Compound & Space group & Method & Remark & Maximum zone-center phonon frequency (no LO-TO splitting) [cm^-1] \\
\hline
GeSi9 & R3m & Tersoff (force field) & without LO-TO splitting & 530 \\
Ni$_{2}$PtCo & Pmmm, #47 & MACE-MPA-0 (machine-learned potential) & without LO-TO splitting & 233 \\
ordered Ta$_{0.2}$Nb$_{0.8}$C & P$\bar{6}$m2, #187 & PET-OMat-S (machine-learned potential) & without LO-TO splitting & 639 \\
Ga$_{7}$As$_{6}$Sb & I$\bar{4}$m2, #119 & PET-OMat-S (machine-learned potential) & without LO-TO splitting & 261 \\